Task: estimate the r²SCAN result for the a fault with a vector of about [0.65 -0.62 0.57], which began as the antiphase boundary on (2 3 1) with displacement vector 1/2[1 -1 1] in CsCl-type OsAl (remark: it slid to another displacement vector as it relaxed).
Answer: V_exc per unit area 0.10 angstrom, minimum Al–Al separation 2.55 angstrom, shortest Al-Os contact 2.50 angstrom and minimum Os–Os separation 2.47 angstrom